When the reaction MoO2Cl2 → MoO2Cl* + Cl* at a full inhibitor layer of (dimethylamino)trimethylsilane (bound by SiMe3(NMe2) → SiC5H14N* + H*; 2.7 per nm²), less one molecule per cell, on bare CoSi2(111), ending in a Si-Co-Si trilayer (1.10 nm² cell) is calculated with r2SCAN+rVV10 (remark: not checked against measurements), the reaction energy (from the separated reactants to the adsorbed products) is -3.38 eV.
When the reaction Ru(chd)(CO)2* + H2 → Ru(chd)(CO)(H2)* + CO on amorphous Al2O3 with 7.2 OH per nm², carrying the product of Ru(chd)(CO)3 → Ru(chd)(CO)2* + CO (1.11 nm² cell) is calculated with r2SCAN+rVV10 (remark: one patch of a glass that a learned potential made; the slab has a lower form), the Bader charge of the reacting Ru atom at the transition state is 0.76 e and the Bader charge of the reacting C atom at the transition state is 1.10 e.
We ran optB88-vdW//r2SCAN+rVV10 on the reaction Ru(tmm)(CO)3 → Ru(tmm)(CO)2* + CO* (Ru(tmm)(CO)3 = tricarbonyl(trimethylenemethane)ruthenium) at a full inhibitor layer of benzoic acid (bound by PhCOOH → C7H5O2* + ½ H2; 1.9 per nm²) on Ru (0001), bare (1.57 nm² supercell) (remark: not checked against measurements; the inhibitors move aside, over an unknown barrier; the top is only an upper limit; the top may be a constrained point on the way into the layer) and found that its transition-state energy (relative to the separated reactants) is 1.27 eV and its shift of the transition-state energy by the inhibitor (inhibited less uninhibited surface, each at its best site) is 4.42 eV.
We ran transition-state theory on optB88-vdW//r2SCAN+rVV10 on the reaction MoO2Cl* + H2 → MoHOCl(OH)* on wurtzite CoO(0001) with 5.7 bridging OH per nm² (a model of cobalt's native oxide), carrying the product of MoO2Cl2 → MoO2Cl* + Cl* (supercell area 1.40 nm², p_gas = 10 Pa) (remark: not checked against measurements; other bonds change too; this method nearly closes the oxide's gap; with estimated vibrations) and found that its log10 of the rate constant of the reaction from the adsorbed state in s⁻¹ (250 °C) is -4.2.
We ran r2SCAN+rVV10 on the reaction Ru(C5H5)(CO)2* + H2 → RuH(C5H5)(CO)2* + H* (with that H on an atom that held the fragment) on amorphous TiO2 with 4.1 OH per nm², carrying the product of O-H* + RuCpEt(CO)2 → O-Ru(C5H5)(CO)2* + C2H6 (1.46 nm² cell) (remark: one patch of a glass that a learned potential made) and found that its Bader charge of the reacting O atom at the transition state is -1.02 e and its Bader charge of the reacting Ru atom at the transition state is 0.96 e.
When the reaction [C6H5N]H* + Hf(NMe2)4 → [C6H5N]Hf(NMe2)3* + HNMe2 (Hf(NMe2)4 = tetrakis(dimethylamido)hafnium) at a full inhibitor layer of aniline (bound by aniline + OH* → C6H6N* + H2O; 4.6 per nm²), less one molecule per cell, on hydroxyl-covered (-111) face of monoclinic-phase HfO2 with 2.3 singly coordinated and 2.3 bridging OH species per nm² (supercell area 1.31 nm², p_gas = 10 Pa) is calculated with transition-state theory on optB88-vdW//r2SCAN+rVV10 (remark: not checked against measurements; from a constrained structure, not a true saddle; the final products' energy is unknown; with estimated vibrations), the log10 of the net rate per site in s⁻¹, ignoring competing reactions (150 °C) is -48.3, the log10 of the net rate per site in s⁻¹, ignoring competing reactions (250 °C) is -40.7 and the log10 of the net rate per site in s⁻¹, ignoring competing reactions (350 °C) is -35.6.
We ran r2SCAN+rVV10 on Mo(CO)6 adsorbed on a full inhibitor layer of benzotriazole (bound by benzotriazole → C6H4N3* + ½ H2; 5.0 per nm²) on clean TiN(100) surface (1.78 nm² supercell) (remark: not checked against measurements) and found that its molecular adsorption energy (negative if bound) is -0.39 eV.
When MoO2Cl2 adsorbed on Si0.5Ge0.5(100) with Si-OH and Ge-H on every dimer, zigzagging between the two sides of the row (1.22 nm² supercell) is calculated with transition-state theory on optB88-vdW//r2SCAN+rVV10 (remark: not checked against measurements; a lower, reacted state exists; one random arrangement of the alloy), the Arrhenius activation energy of molecular desorption (250 °C) is 0.81 eV, the log10 of the rate constant of molecular desorption in s⁻¹ (150 °C) is 8.0, the log10 of the rate constant of molecular desorption in s⁻¹ (250 °C) is 9.9, the log10 of the rate constant of molecular desorption in s⁻¹ (350 °C) is 11.1 and the log10 of the rate constant of molecular desorption in s⁻¹ (450 °C) is 12.0.
When H2 adsorbed on a full inhibitor layer of ethanol (bound by EtOH + OH* → C2H5O* + H2O; 4.5 per nm²) on hydroxylated monoclinic ZrO2(-111), with 4.5 bridging OH per nm² (1.33 nm² cell) is calculated with transition-state theory on HSE06-D3(BJ)//r2SCAN+rVV10 (remark: r2SCAN+rVV10 missed its lab check on layers' densities and losses), the log10 of the rate constant of molecular desorption in s⁻¹ (150 °C) is 12.9 and the log10 of the rate constant of molecular desorption in s⁻¹ (450 °C) is 13.2.
We ran transition-state theory on ωB97M-V//r2SCAN+rVV10 on the reaction O-H* + Ir(MeCp)(chd) → O-Ir(MeCp)(chd·H)* (Ir(MeCp)(chd) = (1,3-cyclohexadiene)(methylcyclopentadienyl)iridium) on amorphous SiO2 with 4.1×10¹⁴ OH/cm² (supercell area 1.45 nm², p_gas = 10 Pa) (remark: r2SCAN+rVV10 missed its lab check on sticking probabilities; one patch of a glass that a learned potential made; the product can fall back, so it assumes a further step that takes 1 s; the saddle may be that of another motion; the slab has a lower form; with estimated vibrations) and found that its log10 of the net rate per site in s⁻¹, ignoring competing reactions (150 °C) is -4.2, its log10 of the net rate per site in s⁻¹, ignoring competing reactions (250 °C) is -6.3, its log10 of the net rate per site in s⁻¹, ignoring competing reactions (350 °C) is -7.8 and its log10 of the net rate per site in s⁻¹, ignoring competing reactions (450 °C) is -8.8.
When the reaction Ru(tmm)(CO)3 → Ru(tmm)(CO)2* + CO (Ru(tmm)(CO)3 = tricarbonyl(trimethylenemethane)ruthenium) at a full inhibitor layer of octylphosphonic acid (bound by OctPO3H2 + NH2* → PC8H18O3* + NH3; 4.3 per nm²), less one molecule per cell, on a-Si3N4 surface bearing 4.3 NH2 groups and 4.3 NH groups per nm² (1.16 nm² supercell) is calculated with rev-vdW-DF2//r2SCAN+rVV10 (remark: not checked against measurements; a lower path may exist; a structure isn't fully relaxed; energies may be too low, as the slab itself rearranged; from a constrained structure, not a true saddle; its edge-sharing tetrahedra may be unusually reactive; one patch of a glass that a learned potential made; the reference layer relaxed to a lower form; the slab has a lower form), the transition-state energy (relative to the separated reactants) is 6.30 eV, the activation barrier (from the adsorbed state) is 6.93 eV and the shift of the transition-state energy by the inhibitor (inhibited less uninhibited surface, each at its best site) is 5.31 eV.
When the reaction Ru(dmpd)2 → C14H21Ru* + H* (by C-H scission; Ru(dmpd)2 = bis(2,4-dimethylpentadienyl)ruthenium) at a full inhibitor layer of butanethiol (bound by BuSH → C4H9S* + ½ H2; 6.1 per nm²), less one molecule per cell, on Cu (111), bare (supercell area 1.48 nm², p_gas = 10 Pa) is calculated with transition-state theory on rev-vdW-DF2//r2SCAN+rVV10 (remark: not checked against measurements; a higher saddle may lie on the way; a product has no bond to the surface, and might desorb; a surface atom is drawn up, over an unknown barrier; an unconfirmed saddle; assumes that the H is carried off; with estimated vibrations), the log10 of the net rate per site in s⁻¹, ignoring competing reactions (150 °C) is -38.4, the log10 of the net rate per site in s⁻¹, ignoring competing reactions (250 °C) is -31.2 and the log10 of the net rate per site in s⁻¹, ignoring competing reactions (350 °C) is -26.3.
When the reaction Hf(NMe2)4 → C8H23HfN4* + H* (by C-H scission; Hf(NMe2)4 = tetrakis(dimethylamido)hafnium) at a full inhibitor layer of 1-octanethiol (bound by OctSH → C8H17S* + ½ H2; 6.1 per nm²) on bare W(110) (1.48 nm² cell, gas at 10 Pa) is calculated with transition-state theory on optB88-vdW//r2SCAN+rVV10 (remark: not checked against measurements; from a constrained structure, not a true saddle; the final products' energy is unknown; with estimated vibrations), the log10 of the net rate per site in s⁻¹, ignoring competing reactions (150 °C) is -147.4, the log10 of the net rate per site in s⁻¹, ignoring competing reactions (250 °C) is -120.6 and the log10 of the net rate per site in s⁻¹, ignoring competing reactions (350 °C) is -102.3.
We ran transition-state theory on r2SCAN+rVV10 on MoO2Cl2 adsorbed on a full inhibitor layer of butanal (bound by butanal → C4H7O* + ½ H2; 5.4 per nm²), less one molecule per cell, on Pt (111), bare (1.67 nm² supercell) (remark: not checked against measurements; it binds more strongly between the inhibitors; rates may be too high at low temperature; the reference layer relaxed to a lower form; with estimated vibrations) and found that its Arrhenius activation energy of molecular desorption (400 °C) is 0.62 eV, its log10 of the prefactor of molecular desorption in s⁻¹ (400 °C) is 17.4, its log10 of the rate constant of molecular desorption in s⁻¹ (250 °C) is 11.3 and its log10 of the rate constant of molecular desorption in s⁻¹ (400 °C) is 12.7.
We ran transition-state theory on r2SCAN+rVV10 on the reaction C2H3O2* + H2 → AcOH + H* at a full inhibitor layer of acetic acid (bound by AcOH + OH* → C2H3O2* + H2O; 3.4 per nm²) on amorphous WO3 with 4.1 OH/nm² (model of the native oxide on W) (supercell area 1.46 nm², p_gas = 10 Pa) (remark: this method missed its lab check on layers' densities and losses; from a constrained structure, not a true saddle; one patch of a glass that a learned potential made; other bonds change too; the loss may only thin the layer; the reference surface relaxed to a lower form; with estimated vibrations) and found that its log10 of the net rate per site in s⁻¹, ignoring competing reactions (150 °C) is -7.5, its log10 of the net rate per site in s⁻¹, ignoring competing reactions (250 °C) is -5.3, its log10 of the net rate per site in s⁻¹, ignoring competing reactions (350 °C) is -3.8 and its log10 of the net rate per site in s⁻¹, ignoring competing reactions (450 °C) is -2.7.
When MoCl5 adsorbed on a full inhibitor layer of butyltrihydroxysilane (bound by Si(nBu)(OH)3 → SiC4H11O3* + ½ H2; 5.2 per nm²) on Mo (110), bare (supercell area 1.54 nm², p_gas = 10 Pa) is calculated with transition-state theory on optB88-vdW//r2SCAN+rVV10 (remark: not checked against measurements; each molecule is taken to wait as the bound ion; the adsorbed precursor is ionized, so this holds only at about one per cell; the reference layer relaxed to a lower form; with estimated vibrations), the log10 of the equilibrium fractional coverage by the intact molecule, ignoring reactions (400 °C) is -1.5.
We ran transition-state theory on r2SCAN+rVV10 on the reaction [C2H5O]* + HfCl4 → Cl* + [C2H5O]HfCl3 at a full inhibitor layer of ethanol (bound by EtOH → C2H5O* + ½ H2; 7.8 per nm²), less one molecule per cell, on uncovered cubic TaN(100) in a distorted form (supercell area 1.54 nm², p_gas = 10 Pa) (remark: not checked against measurements; a higher saddle may lie on the way; an unconfirmed saddle; in the adsorbed product the ligand only bridges to the surface; its electronic state is in doubt; the ideal slab's distortion is peculiar to this cell; with estimated vibrations) and found that its log10 of the net rate per site in s⁻¹, ignoring competing reactions (150 °C) is -27.2, its log10 of the net rate per site in s⁻¹, ignoring competing reactions (250 °C) is -22.2 and its log10 of the net rate per site in s⁻¹, ignoring competing reactions (350 °C) is -18.8.
When the reaction O-H* + Hf(MeCp)2Me(OMe) → O-Hf(MeCp)2(OMe)* + CH4 (Hf(MeCp)2Me(OMe) = methoxo(methyl)bis(methylcyclopentadienyl)hafnium) on Si(100)-(2×1), with one OH and one H on each dimer, and every OH on the same side of the row (1.18 nm² cell, gas at 10 Pa) is calculated with transition-state theory on optB88-vdW//r2SCAN+rVV10 (remark: r2SCAN+rVV10 missed its lab check on sticking probabilities; with estimated vibrations), the log10 of the rate constant of the reaction from the adsorbed state in s⁻¹ (250 °C) is 4.9.
When HfCl4 adsorbed on a full inhibitor layer of ethanol (bound by EtOH + OH* → C2H5O* + H2O; 3.4 per nm²) on Mo native oxide, modeled as a-MoO3 with 4.1 OH/nm² (1.46 nm² supercell) is calculated with ωB97M-V//r2SCAN+rVV10 (remark: not checked against measurements; its electronic state is in doubt; one patch of a glass that a learned potential made), the molecular adsorption energy (negative if bound) is -1.49 eV.